Task: estimate the mBEEF result for tungsten-site niobium in WSi$_4$C$_5$ (R3m) (1 in 4).
Answer: density of states within about 0.4 eV of the Fermi level 0.195 states/eV per atom

Task: estimate the GFN1-xTB (tight binding) result for the neutral carbon self-interstitial in Ge$_7$Si$_5$C$_2$ (R3m) (42-atom cell).
Answer: density of states within about 0.4 eV of the Fermi level 0.184 states/eV per atom

Q: What does AM05 give for a neutral missing magnesium atom in Ni$_3$Mg$_2$B (R$\bar{3}$m) (24-atom cell)?
A: The density of states within about 0.4 eV of the Fermi level is 0.552 states/eV per atom.

Task: estimate the r²SCAN result for a neutral Al vacancy (next to 10 Al and 2 Cu) in CuAl7 (P1) (32-atom cell).
Answer: density of states within about 0.4 eV of the Fermi level 0.334 states/eV per atom

Q: What does r²SCAN give for Ga$_6$PtCa (P4/mmm)?
A: The density of states within about 0.4 eV of the Fermi level is 0.270 states/eV per atom.

Q: What does r²SCAN give for nickel-site copper (site 3 of 4) in Ni$_7$Pd (R$\bar{3}$m) (14.3% Cu)?
A: The density of states within about 0.4 eV of the Fermi level is 1.109 states/eV per atom, the spin polarisation near the Fermi level is -71.07 %, the net spin moment of the cell is 4.385 μB and the largest spin moment on one atom is 0.798 μB.

Q: What does HSE06 give for Ni$_5$Pt$_3$ (C2/m) (remark: doubtful: the cells may be in different spin or electronic states, so their differences needn't come from the stated change)?
A: The density of states within about 0.4 eV of the Fermi level is 0.277 states/eV per atom, the spin polarisation near the Fermi level is -6.87 % and the largest spin moment on one atom is 1.261 μB.

Task: estimate the GGA-PBEsol result for a neutral missing iridium atom (site 3 of 3) in Ir$_7$Mn (I4/mmm) (32-atom cell).
Answer: density of states within about 0.4 eV of the Fermi level 0.956 states/eV per atom, net spin moment of the cell 0.000 μB and largest spin moment on one atom 2.947 μB